First-principles data

LiNbO3-type magnesium titanate, -2% equibiaxial strain in (0001) | DD-RSH-CAM | calculated smallest direct gap 6.936 eV; vs lab value: unstrained MgTiO3 (geikielite, R-3): band gap = 3.7 eV